When orthorhombic Zn6Hf5Sc (Immm) is calculated with r²SCAN, the Sc 3d partial density of states at the Fermi level per eV per Sc atom is 1.01, the Hf 5d partial density of states at the Fermi level per eV per Hf atom is 0.89 and the Zn 3d partial density of states at the Fermi level per eV per Zn atom is 0.012.

We ran r²SCAN on tetragonal RhCaPN (P4/nmm) and found that its Ca 3d partial density of states at the Fermi level per eV per Ca atom is 0.11, its Rh 4d partial density of states at the Fermi level per eV per Rh atom is 0.23, its P 3p partial density of states at the Fermi level per eV per P atom is 0.17 and its N 2p partial density of states at the Fermi level per eV per N atom is 0.15.